DFT results

| Compound | System | Functional | Distance from the H atom to its nearest neighbour, F (charge +2) [Å] | Displacement of the H atom from the lattice site (charge +2) [Å] | Distance from the H atom to its nearest neighbour, Mg (charge 0) [Å] | Displacement of the H atom from the lattice site (charge 0) [Å] |
|---|---|---|---|---|---|---|
| sellaite (magnesium difluoride) | H incorporated on the F sublattice | DD-RSH-CAM | 1.07 | 2.08 | 1.99 | 0.01 |